Crystal	Symmetry	System	Theory	Remark	Result
cubic calcium scandium oxide Ca6Sc2O	Fm-3m, no. 225	-	HISS	-	K0 30 GPa
La6GePb2	Amm2	-	HSE06	-	N(E) within ~0.2 eV of EF 0.631 states/eV per atom
InGa6N7	R3m	-1% uniaxial strain along [1-100]	r2SCAN	-	effective mass of electrons 0.15 mₑ
triclinic C12H10Cl2ZnN2O4	P-1, no. 2	-	rVV10	-	G_VRH 8.01 GPa; E_Hill 21.38 GPa; Hill-averaged Poisson ratio 0.335
tetragonal lithium molybdenum telluride Li2MoTe4	I-42m, no. 121	at 2 GPa	HSE06	-	calculated E_gap 0.38 eV
orthorhombic lutetium copper oxide LuCuO3	Pbcm, no. 57	+1.5% shear strain between [010] and [001]	HSE06	-	onset of the high-absorption region (α ≥ 10/μm) 2.858 eV; R at 589 nm 22.21 %; n at 589 nm 2.783; absorption index k at 589 nm 0.000; n at 193 nm 1.547; absorption index k at 193 nm 0.530
tetragonal ScPt2Cd intermetallic	P4/mmm, no. 123	-	r2SCAN	-	N(E) within ~0.2 eV of EF 0.522 states/eV per atom; average electron speed at the Fermi level 4.706 10⁵ m/s; Hill-averaged Poisson ratio 0.369; polycrystalline longitudinal sound velocity 4.041 km s⁻¹; transverse elastic wave velocity in the polycrystal 1.839 km s⁻¹; Debye characteristic temperature from elastic data 239.2 K
GaAlAs2	P3m1	on the lattice of GaAlP2	HSE06	-	calculated minimum direct band gap 2.021 eV; hole effective mass mh* harmonically averaged over directions 0.269 mₑ
monoclinic platinum nickel silicide PtNiSi2	Pm, no. 6	+1.6% biaxial strain in the (001) plane	r2SCAN	-	N(E) within ~0.4 eV of EF 0.262 states/eV per atom; strain energy 6.090 meV atom⁻¹; ⟨σ∥⟩ (tension positive) 4.460 GPa
ε-tellurium tetraiodide	-	-1.2% biaxial strain in the (001) plane	SevenNet-0+D3(BJ) (machine-learned potential)	-	strain energy 0.544 meV atom⁻¹; ⟨σ∥⟩ (tension positive) -0.189 GPa
tetragonal Cr5Ir intermetallic	P4/mmm, no. 123	+3% biaxial strain in the (001) plane, other dimensions held	PBEsol	doubtful	strain energy 31.30 meV atom⁻¹; ⟨σ∥⟩ (tension positive) 12.82 GPa
monoclinic Br2 Cl1 H1 Rb4	P2/m, no. 10	-	r2SCAN	-	mean atomic volume 37.1 Å3/atom